Simulation summary

We ran LAK on r2SCAN geometries on an O atom (bonded to 1 In and 1 Ga; 2.79 Å from the defect) at an O vacancy holding one H (charge +1; as H on metal; the missing O was bonded to 4 Ga; nearest metals Ga at 1.9 Å, Ga at 2.2 Å, Ga at 2.3 Å, Ga at 2.5 Å and Ga at 3.3 Å) in amorphous In-Ga oxide (In:Ga = 1:5) (remark: such values missed their lab check; a learned potential made the glass) and found that its ¹⁷O quadrupolar coupling constant C_Q is 4.95 MHz.
When the aluminum–carbon complex (AlHf–CO) in ordered Hf0.5Zr0.5O2 in Pc (polar orthorhombic phase, Hf and Zr in alternate (001) planes, charge 0, spin 1/2, on the O site with 2 Hf and 1 Zr at a mean 2.11 Å, about C1 symmetry, nucleus: Hf with 7 O at 2.09 to 2.28 Å, 3.11 Å from the atom with the most spin) is calculated with DFT-HSE06 (remark: the isotropic part lacks core polarization), the A_iso(¹⁷⁷Hf) is 23.0 MHz and the ¹⁷⁷Hf anisotropic hyperfine parameter b (A∥ = a + 2b) is 1.14 MHz.